First-principles data

When Mg16IrAl12 (Cm) is calculated with r²SCAN, the nearest neighbours (Ir–Al) is 2.55 Å, the nearest neighbours (Al–Al) is 2.63 Å, the nearest neighbours (Mg–Ir) is 2.76 Å and the nearest neighbours (Mg–Al) is 2.80 Å.

We ran r²SCAN on Ta4CTe5 (C2/m) and found that its nearest neighbours (Ta–C) is 2.08 Å and its nearest neighbours (Ta–Te) is 2.76 Å.

We ran r2SCAN+U+rVV10 on Li2CoI4 (I-42m) and found that its nearest neighbours (Co–I) is 2.62 Å and its nearest neighbours (Li–I) is 2.74 Å.

When Fr2CuCr4O14·2H2O (P-1) is calculated with r2SCAN+U, the nearest neighbours (O–H) is 0.98 Å, the nearest neighbours (Cr–O) is 1.58 Å, the nearest neighbours (Cu–O) is 1.94 Å and the nearest neighbours (Fr–O) is 3.06 Å.

We ran r²SCAN on MgPt8In2 (Immm) and found that its nearest neighbours (Mg–Pt) is 2.73 Å, its nearest neighbours (Pt–In) is 2.73 Å and its nearest neighbours (Pt–Pt) is 2.77 Å.

When Mg14MnVO16 (Pmmm) is calculated with r2SCAN+U, the nearest neighbours (Mg–O) is 2.05 Å, the nearest neighbours (V–O) is 2.10 Å and the nearest neighbours (Mn–O) is 2.12 Å.

We ran r²SCAN on PtCu2 (C2/m) and found that its nearest neighbours (Pt–Cu) is 2.56 Å and its nearest neighbours (Cu–Cu) is 2.59 Å.

When CsAg2SbSe4 (I222) is calculated with r2SCAN+rVV10, the nearest neighbours (Sb–Se) is 2.50 Å, the nearest neighbours (Ag–Se) is 2.53 Å and the nearest neighbours (Cs–Se) is 3.57 Å.

When Na2CdSe2 (P3m1) is calculated with r2SCAN+rVV10, the nearest neighbours (Cd–Se) is 2.66 Å and the nearest neighbours (Na–Se) is 2.70 Å.

We ran r²SCAN on Rh2IrPt (P4/mmm) and found that its nearest neighbours (Rh–Ir) is 2.67 Å and its nearest neighbours (Pt–Pt) is 2.71 Å.

We ran r²SCAN on Co4Al3Si (P4/mmm) and found that its nearest neighbours (Co–Si) is 2.37 Å and its nearest neighbours (Co–Al) is 2.44 Å.

We ran r²SCAN on Y5Ni2Au (I4/mcm) and found that its nearest neighbours (Ni–Ni) is 2.68 Å, its nearest neighbours (Y–Ni) is 2.85 Å and its nearest neighbours (Y–Au) is 3.20 Å.